| compound | space group | case | method | theoretical band gap [eV] |
|---|---|---|---|---|
| Al2SrSe4 | I422 | lattice fixed to that of CaAl2Se4 | PBE0 | 4.59 |
| Au2AgSn2 | P-3m1 | - | r2SCAN+D3(BJ) | 0.00 |
| Pb5SSe3Te | I4mm | -0.75% strain applied along the [001] axis | GGA-PBEsol | 0.19 |
| Al2Ga4As3P3 | P3m1 | - | HISS | 2.19 |